Computed values

- In3Ir(110) slab (space group Pnma, orthorhombic), 5.5 Å thick film: vdW-DF-C09 work function φ 4.2 eV
- Ga2Ru2V3(10-11) slab (space group R-3m, rhombohedral), 3.6 Å thick film: TM work function φ 4.8 eV
- Cu2Ti3(110) slab (space group I4/mmm, tetragonal), 8.7 Å thick film: DFT (r2SCAN) work function φ 4.3 eV
- NbHf4N4(001) slab (space group I4/m, tetragonal), 9.1 Å thick film: DFT (PBEsol) work function φ 3.0 eV
- SnNiSb(010) slab (space group Pmn21, orthorhombic), 10.9 Å thick film: hybrid DFT (HSE06) work function φ 4.5 eV
- SnRh2Y3, (101) film, film thickness ~10 Å, plane indexed on the ordered lattice, Ir replacing the outermost Rh atoms: DFT (r2SCAN) work function φ 3.3 eV
- Au4Y2Mg3(11-20) slab (space group P-3m1, trigonal), 9.5 Å thick film: DFT (PBEsol) work function φ 3.7 eV
- Ir2O2F3(001) slab (space group C2/c, monoclinic), 13.6 Å thick film: hybrid DFT (HSE06) work function φ 6.2 eV
- FeTaZr2, (110) film, about 9 Å thick, with cobalt in place of the outermost iron: DFT (PBEsol) work function φ 3.9 eV
- CuNiCo(110) slab (space group P4mm, tetragonal), 5.2 Å thick film: hybrid DFT (HSE06) work function φ 4.3 eV
- HT-PtTiGe(010) slab (space group Pnma, orthorhombic), 7.7 Å thick film: DFT (PBEsol) work function φ 4.6 eV
- V5Se2S2 (space group C2/m), (001) surface, 19.3 Å film: hybrid DFT (HSE06) work function φ 3.8 eV
- Pt3Sn2 (space group Pnma), (110) surface, 8.9 Å film: hybrid DFT (HSE06) work function φ 4.7 eV
- RuTaLiSi(110) slab (space group F-43m, cubic), 19.1 Å thick film: DFT (r2SCAN) work function φ 3.6 eV
- ZrRh3Zn2 (space group P-3m1), (10-10) surface, 11.3 Å film: DFT (PBEsol) work function φ 4.1 eV
- Heusler AlPd2Sc(110) slab, 6.7 Å thick film: DFT (r2SCAN) work function φ 4.1 eV